Simulation summary

Calculations on Zn₄TeS₃ in Pm with r2SCAN+rVV10 yield a mean radius of the first coordination shell around the zinc site of 2.728 Å.